First-principles data

| Compound | Space group | Method | Remark | Energy of formation [eV per atom] |
|---|---|---|---|---|
| monoclinic VSn₂I₆ | C2/m | N12 | doubtful: it includes the strain energy of another functional's geometry | -0.4 |
| AgAl3 | Cmcm | SevenNet-0 (machine-learned potential) | - | 0.0 |